Calculated properties

TiC in Fm-3m, Bi on C's site, rich limits set by the pure elements or spontaneous vacancies, ignoring other compounds
functional: PBEsol on r2SCAN geometries
remark: not checked against measurements
solution energy (Ti-rich, Bi from bulk Bi): 7.23 eV
solution energy (C-rich, Bi from bulk Bi): 7.90 eV

α-cristobalite SiO2(101) with 4.9 single silanols per nm², reaction O-WF4(OH)* + H2O → O-WF3(OH)2* + HF (co-reactant's ligand exchange; following O-H* + WF6 → O-WF5* + HF and then O-WF5* + H2O → O-WF4(OH)* + HF; the grafted W is bonded to one O of the surface), 1.63 nm² cell
functional: transition-state theory on HSE06-D3(BJ)//r2SCAN+rVV10
remark: r2SCAN+rVV10 missed its lab check on barriers
log10 of the rate of crossing the barrier in s⁻¹ (from the gas at 1 Torr, per free site, 100 °C): -6.4
log10 of the rate of crossing the barrier in s⁻¹ (from the gas at 1 Torr, per free site, 200 °C): -4.8
log10 of the rate of crossing the barrier in s⁻¹ (from the gas at 1 Torr, per free site, 300 °C): -3.7
log10 of the rate of crossing the barrier in s⁻¹ (from the gas at 1 Torr, per free site, 400 °C): -2.9
log10 of the rate constant of crossing the barrier in s⁻¹ (from the adsorbed state, 100 °C): -5.4
log10 of the rate constant of crossing the barrier in s⁻¹ (from the adsorbed state, 200 °C): -1.6

diffusion of the pair of substitutional S and a vacancy on Ru sites along the Σ5 (310)[001] symmetric tilt grain boundary in CsCl-type RuAl
functional: PBEsol
remark: not checked against measurements; may depend on the cell's width; the defect's lowest form includes an antisite, and might come apart
segregation energy from the same defect in bulk RuAl (negative if bound): -2.52 eV

gaseous ScEt2(NH2), name: amidodiethylscandium
functional: ωB97X-D3(BJ)
zero-point energy: 4.093 eV

the gas-phase protolysis TiI4 + CH3C(O)OH → Ti(CH3C(O)O)I3 + HI
functional: ωB97X-D3(BJ)
activation entropy at 298 K and 1 bar (from separated reactants, singlet path): -158.5 J/(mol K)
zero-point contribution to the activation enthalpy (from separated reactants, singlet path): -12.0 kJ/mol

AlN in P63mc, decohesion at a (10-10) layer of calcium atoms substituting for aluminum, wurtzite phase, Ca areal density 1.62 nm⁻², i.e. 1 per 4 in-plane primitive cells, no net charge, cleavage between atomic layers separated by 1.79 Å, mixed Al/N termination on each side
functional: r²SCAN
rigid separation energy (at a rigid opening of 0.25 Å): 0.531 J/m²
rigid separation energy (at a rigid opening of 0.45 Å): 1.302 J/m²
rigid separation energy (at a rigid opening of 0.65 Å): 2.094 J/m²
rigid separation energy (at a rigid opening of 0.9 Å): 2.967 J/m²
rigid separation energy (at a rigid opening of 1.4 Å): 4.171 J/m²
rigid separation energy (at a rigid opening of 2.2 Å): 5.010 J/m²

an O vacancy with added 2 F near the interface of amorphous ZrO2 on amorphous Al2O3, 0.1 Å into the amorphous Al2O3 from interface 1
functional: HISS
remark: one site in one model; a nearby site is lower; a lower state of another sort isn't counted; includes a wider rearrangement of the stack; involves a charge at which the stack's own anions bond to each other; its depth differs with its charge; the same calculation in HSE06 missed its lab check
transition level above valence band of amorphous ZrO2 (+2/0): 1.28 eV

balanced reaction W(CH3)6(g) + 6 H2O2(g) ⟶ W(s) + 15 H2(g) + 6 CO2(g)
functional: CCSD(T) with measured sublimation enthalpies
reaction enthalpy at 298 K: -18.53 eV

cubic GaAs, defect pair of substitutional Sn on the Ga site and substitutional N on the As site (SnGa–NAs), charge 0, spin 1/2, about C3v symmetry, nucleus: As with 3 Ga at 2.45 to 2.46 Å and 1 Sn at 2.67 Å, 4.31 Å from the atom with the most spin, mean of 3 alike
functional: HSE06
quadrupole coupling eQVzz/h of ⁷⁵As: 48.4 MHz
field-gradient asymmetry η: 0.10
net spin on the atom (in its Voronoi cell): 0.084 electrons
net s spin on the atom (in its PAW sphere): 0.006 electrons
net p spin on the atom (in its PAW sphere): 0.037 electrons
net d spin on the atom (in its PAW sphere): 0.001 electrons

Al7BN8 in Cm, substitutional Pb on the B site (PbB), ordered alloy, elemental reference states for all atomic chemical potentials
functional: r2SCAN with HSE06 band edges
remark: not converged with the cell's size; not checked against measurements
formation energy with Fermi level in mid gap: 3.36 eV
most stable charge with Fermi level in mid gap: 1 e

bare Pt(111), Cl atom (in Cl3Si; bonded to Si; one of 3 alike) of the adsorbed product of the step SiCl4 → SiCl3* + Cl*, coverage 0.94 per nm²
functional: r2SCAN on r2SCAN+rVV10 geometries
remark: the program warned about the relaxation's electronic state; the product may have lower forms
Bader charge of Cl (ground state): -0.72 e
Bader charge of Cl (with the core hole, counting its charge): -0.03 e
adsorbate's gain of Bader electrons with the core hole (which overstates the charge transfer): 0.59
range of the initial-state Cl 2p3/2 shifts over the like atoms (highest less lowest): 0.10 eV

cubic InP in F-43m, defect pair of an In-site vacancy and substitutional S on the P site (VIn–SP), charge 0, spin 1, about Cs symmetry, nucleus: In with 4 P at 2.55 to 2.57 Å, 2.55 Å from the atom with the most spin, mean of 2 alike
functional: DD-PBE0 on HSE06 geometries
remark: the ground state is unsure; the isotropic part lacks core polarization
isotropic ¹¹⁵In hyperfine coupling a: -43.8 MHz
axial ¹¹⁵In hyperfine coupling b (A∥ = a + 2b): 1.75 MHz

Co in P63/mmc, cleavage through a sheet of Cr on Co sites in the (0001) plane, 4.78 Cr per nm² or 1 per 4 primitive cells of the plane, neutral cell, cut between atomic planes 1.98 Å apart, with Cr in the crystal before cleaving
functional: PBEsol
Bader charge of Cr: 0.66 e
shortest Cr-Co distance: 2.434 Å
magnetic moment of Cr: 1.61 μB
expansion normal to the sheet: -0.01 Å

elementary step Ir(CO)* + * → Ir* + CO* on Ir(100)
functional: harmonic transition-state theory on r2SCAN+rVV10//rev-vdW-DF2
remark: the same calculation in rev-vdW-DF2 missed its lab check on barriers
log10 of the forward rate constant in s⁻¹ (200 °C): 7.5
log10 of the forward rate constant in s⁻¹ (300 °C): 8.4
log10 of the forward rate constant in s⁻¹ (400 °C): 9.0
log10 of the backward rate constant in s⁻¹ (300 °C, per site at unit coverages): 7.7

bixbyite Y2O3, defect pair of substitutional Ge on the Y site and substitutional F on the O site (GeY–FO), charge -1, spin 1/2, on the Y site with 6 O at a mean 2.28 Å, about C1 symmetry, nucleus: Y with 6 O at 2.28 to 2.32 Å, 3.29 Å from the atom with the most spin
functional: HSE06
remark: the isotropic part lacks core polarization
isotropic ⁸⁹Y hyperfine coupling a: 0.14 MHz
axial ⁸⁹Y hyperfine coupling b (A∥ = a + 2b): -0.77 MHz

bare hexagonal La2O3(0001), surface O atom (bonded to 3 La, and to Si of the adsorbate; 0.6 Å above the adsorbate-free surface's top heavy atom) beside intact adsorbed SiMe2(NMe2)2, coverage 0.83 per nm²
functional: HSE06 ΔSCF on r2SCAN+rVV10 geometries
remark: its lab check passed, but had no case like this; the substrate's O line converged slowly; a little less sure, as it converged slowly
core-level O 1s binding-energy shift (relative to the substrate's own line): 1.35 eV

CaF2 in Fm-3m, interstitial In, in the lowest form on its migration path
functional: HSE06
remark: depends on the cell's size; a rival form or path lies close; not checked against measurements
lowest principal value of the elastic dipole (positive if it expands the crystal) (charge +1, Fermi level at the valence band top): 16.2 eV
middle principal value of the elastic dipole (positive if it expands the crystal) (charge +1, Fermi level at the valence band top): 16.2 eV
highest principal value of the elastic dipole (positive if it expands the crystal) (charge +1, Fermi level at the valence band top): 18.3 eV

Si-for-W substitution at the (114)[1-10] symmetric tilt grain boundary in WSi2 with the C11b structure, substituting on the most compressed W site, one antisite atom per 0.82 nm²
functional: r²SCAN
remark: not checked against measurements
segregation energy from a substitutional site in bulk WSi2 (negative if bound): -0.89 eV

amorphous Ga-Zn-O with Ga:Zn = 1:2, Ga atom (bonded to 4 O; 2.52 Å from the defect) at interstitial H (charge -1; as a hydroxyl; nearest metals Zn at 2.4 Å, Zn at 2.4 Å, Ga at 2.5 Å, Zn at 2.9 Å and Zn at 3.1 Å)
functional: HSE06 on r2SCAN geometries
remark: such values missed their lab check; a learned potential made the glass; metals trap two of the electrons, and in HSE06 such forms are almost never as stable as charge +1; includes a lasting rearrangement of the glass
quadrupole coupling C_Q of ⁷¹Ga: -11.5 MHz

bare cubic TaN(100), distorted, C atom (bonded to 3 H and C; one of 3 alike) of intact adsorbed dicobalt hexacarbonyl tert-butylacetylene, coverage 0.65 per nm²
functional: PBEsol ΔSCF on r2SCAN+rVV10 geometries
remark: not checked against measurements; the thin slab distorts; the surface is metastable, as it has a lower form; a lower magnetic state wasn't used; partly dissociated, with a bond stretched by over 18%; the slab is probably too thin, so it may be 0.4 eV off; the hole is probably overscreened in this small cell; a charge-transfer final state, so the main line may lie higher
core-level C 1s binding-energy shift (relative to C bonded to 3 H and C in gaseous CCTBA, after adding the adsorbate-free surface's work function): -2.42 eV

the reaction CHNH* → CH* + NH* on Al/Cu-terminated θ-CuAl2(101)
functional: harmonic transition-state theory on r2SCAN+rVV10//rev-vdW-DF2
remark: the same calculation in rev-vdW-DF2 missed its lab check on barriers
log10 of the forward rate constant in s⁻¹ (200 °C): -0.2
log10 of the forward rate constant in s⁻¹ (300 °C): 2.1
log10 of the forward rate constant in s⁻¹ (400 °C): 3.7
log10 of the backward rate constant in s⁻¹ (300 °C, per site at unit coverages): -1.8

one Cr atom on unsupported 1H-MoS2 monolayer at 6% biaxial tensile strain with a closest pair of S vacancies split between the two faces
functional: HSE06+rVV10 on r2SCAN+rVV10 geometries
remark: the same calculation in r2SCAN+rVV10 missed its lab check
binding energy (at its deepest site, against the free atom, positive if bound): 3.85 eV
energy relative to the free atom (at the transition state for passing through): -3.21 eV
energy relative to an adatom on the pristine sheet (at its deepest site): -1.54 eV
energy relative to an adatom on the pristine sheet (at the transition state for passing through): -0.90 eV

β-Si3N4(0001) with 6.0 NH2 and 6.0 NH groups per nm², F-substituted at 6.0 NH2 sites per nm², one impact of a neutral 25 eV Ar atom, 0° incidence, line of flight 0.14 Å from H located 0.7 Å above the top and 0.53 Å from N located 0.2 Å under the top, surface temperature 0 K
functional: r2SCAN molecular dynamics
remark: the total energy wasn't well conserved; one trajectory, not a mean
kinetic energy of the atoms that stay (at the run's end, after 298 fs): 4.91 eV
gain in potential energy (at the run's end, after 298 fs): 4.51 eV
energy carried off by the damping that stands for the surrounding solid (at the run's end, after 298 fs): 12.01 eV

InGaZnO4 in P2/m, defect pair of Zn on the Ga site and substitutional N on the O site (ZnGa–NO), with an ordered cation distribution, O site with local environment 2 Ga + 2 Zn, mean neighbour distance 1.99 Å, net spin moment 2 μB when the charge is +2 and 1 μB when it is +1, in a metastable geometry when it is +1
functional: r²SCAN
remark: one charge is never the lowest (negative U); from an extrapolated curve; such values missed their lab check
relaxation energy (charge +1, from the geometry of charge +2): 1.23 eV
Huang Rhys factor (charge +1, from the geometry of charge +2): 38

SiH2I2 adsorbed on Ni-terminated δ-Ni2Si(100) (axes b < a < c) precovered with 22.9 Ni per nm², 1.05 nm² cell
functional: r2SCAN+rVV10//rev-vdW-DF2
remark: the same calculation in rev-vdW-DF2 missed its lab check on clean surfaces; may include the slab's own magnetism; it may split as it lands
adsorption energy (negative if bound): -1.64 eV

GaAl7N8 in Cm, vanadium (V, which isn't a vacancy) on Al's site, an ordered alloy, on the 4b site with 4 N neighbours at a mean 1.89 Å
functional: r2SCAN with HSE06 band edges
remark: less sure for a partly filled d or f shell; the host's gap may be too narrow; this method missed its lab check
transition level above valence band (+2/+1): 1.70 eV
transition level below conduction band (+2/+1): 3.53 eV
transition level above valence band (+1/0): 2.56 eV
transition level below conduction band (+1/0): 2.66 eV
transition level above valence band (0/-1): 4.78 eV
transition level below conduction band (0/-1): 0.45 eV

InAlP2 in P-4m2, Sb on In's site
functional: DD-RSH-CAM
highest stable charge: 2 e

added Mo atom in a-Na2Si2O5, charge q = +2, average of all cells
functional: r²SCAN
remark: not checked against measurements; a learned potential made the glass; a lower path may be missing
barrier to migrate 10 Å from its lowest site: 2.35 eV

Ge(100)-(2×1) with two H atoms per dimer, one at each end, N atom (in C4H12NSi; bonded to 2 C and Si) of the adsorbed product of the step Ge-H* + SiH2(NEt2)2 → Ge-SiH2(NEt2)* + HNEt2, adsorbed at a surface density of 0.78 × 10¹⁴ per cm²
functional: HSE06 ΔSCF on r2SCAN+rVV10 geometries
remark: not checked against measurements; the product may have lower forms
core-level N 1s binding-energy shift (relative to N bonded to 2 C and Si in gaseous SiH2(NEt2)2): -0.76 eV

monoclinic HfO2, defect pair of an O-site vacancy and substitutional N on the O site (VO–NO), at O sites with 4 Hf neighbors (average 2.20 Å) and 4 Hf neighbors (average 2.20 Å), spin moment 0 μB in the -1 charge state and 1 μB in the -2 charge state, with the -2 charge state in a metastable structure
functional: r²SCAN
remark: the pair isn't bound at some charges; one charge would lose its carrier to a band; the host also self-traps holes; such values missed their lab check
emission width at 0 K (hole capture at charge -2): 0.45 eV

amorphous 3:2:1 indium-gallium-zinc oxide, O atom (bonded to 2 In and 2 Ga at 1.83 to 2.22 Å), non-defective cell, melt-quench realization 5
functional: LAK on r2SCAN geometries
remark: such values missed their lab check; a learned potential made the glass
quadrupole coupling C_Q of ¹⁷O: -2.91 MHz

bare Nb(110) facet, reaction Ti(NMe2)4 → Ti(NMe2)3* + NMe2* (dissociative adsorption), periodic surface cell, 1.23 nm²
functional: r2SCAN+rVV10
remark: its electronic state is in doubt
Ti-N distance at the transition state (a bond that the reaction breaks): 2.84 Å
lower bound on the transition state's imaginary frequency: 71 cm-1